Simulation summary

Calculations on LaPPd$_{2}$Sb (space group P4/nmm, no. 129) with r2SCAN meta-GGA yield a formation energy of -1.04 eV/atom.
Calculations on a freestanding sheet of Sc$_{2}$Se$_{3}$ (bilayer, parallel stacking, Se over Se) with r²SCAN+D3(BJ) yield a bilayer binding energy of 0.219 J m⁻².
Calculations on GaNbZr (space group P4/nmm, no. 129) with PET-MAD-S 1.6 (machine-learned potential) yield a single-crystal elastic constant C11 of 137.4 GPa, a single-crystal elastic constant C12 of 155.1 GPa, a single-crystal elastic constant C13 of 72.43 GPa, a single-crystal elastic constant C33 of 239.6 GPa and a single-crystal elastic constant C44 of 57.11 GPa.
Calculations on CoSTe (space group Pmn2$_{1}$, no. 31) with BEEF-vdW yield a net magnetic moment μ of 0.33 μB/atom.
With TASK, we obtain for AsIn$_{3}$P$_{2}$ (space group I-4m2, no. 119) a calculated energy band gap of 1.32 eV.
With DFT (PBEsol), we obtain for Cu$_{3}$Ni$_{3}$Rh$_{2}$ (space group Pmmm, no. 47) (m/n superlattice, m = 1, n = 1) a formation energy of 0.08 eV/atom.
Calculations on NbCo4Cu (space group F-43m) with MACE-MPA-0 (machine-learned potential) yield a formation energy of -0.04 eV/atom.
Calculations on ordered NaSrZn$_{0.5}$Hg$_{0.5}$Bi (space group P-4m2, no. 115) (m/n superlattice, m = 3, n = 3) with HSE06 hybrid DFT yield a calculated energy band gap of 0.46 eV.